DFT results

HfAsI (P3m1), +2% (0001) biaxial strain, out-of-plane dimension fixed by GW (G0W0 from PBE) (remark: doubtful: the step to a band edge, which was taken from another method's bands, may not hold here) → calculated band gap 1.9 eV